## orthorhombic SnGaAu2Sr (Imm2)
DFT (PBEsol) results
lowest optical phonon at the zone centre (negative if imaginary): 43.79 cm⁻¹

## tetragonal YSm2Zn (P4mm)
DFT (PBEsol) results
density of states within about 0.2 eV of the Fermi level: 4.237 states/eV per atom
mean Fermi velocity: 0.668 10⁵ m/s
spin polarisation near the Fermi level: 76.25 %
largest spin moment on one atom: 6.133 μB